MgGaAs [C2], (001) surface, 15.0 Å film by r²SCAN+D3(BJ)-ATM+SOC (remark: doubtful: it includes the strain energy of another functional's geometry) => surface energy γ 0.47 J/m2
TiSiSb [P4/nmm], (100) surface, 10.8 Å film by LDA (remark: doubtful: it includes the strain energy of another functional's geometry) => surface energy γ 1.72 J/m2
orthorhombic Sr3Al2Si2(0 1 0) surface [Immm, orthorhombic], film thickness 7.1 Å by HSEsol (remark: doubtful: it includes the strain energy of another functional's geometry) => surface energy γ 0.94 J/m2
FeCu2Al4 [I4/mmm], (101) surface, 11.5 Å film by HSE06 (remark: doubtful: it includes the strain energy of another functional's geometry) => surface energy γ 1.65 J/m2
rhombohedral Sc4Pt2AuAg(11-20) surface [R-3m, rhombohedral], film thickness 4.7 Å by r²SCAN+SOC (remark: doubtful: it includes the strain energy of another functional's geometry) => surface energy γ 1.19 J/m2
hexagonal Cu3Al(10-10) surface [P63/mmc, hexagonal], film thickness 8.9 Å by EAM (force field) => surface energy γ 1.34 J/m2
monoclinic Ba2CN2Br2(0 1 0) surface [C2/m, monoclinic], film thickness 9.2 Å by r2SCAN => surface energy γ 0.35 J/m2
orthorhombic ScPdP(0 0 1) surface [Pnma, orthorhombic], film thickness 3.7 Å by PBEsol => surface energy γ 1.74 J/m2